Task: estimate the RPBE on r2SCAN geometries result for Mn diffusing interstitially in AlTa₂C (#194).
Answer: Mn magnetic moment in the lowest-energy configuration 2.03 μB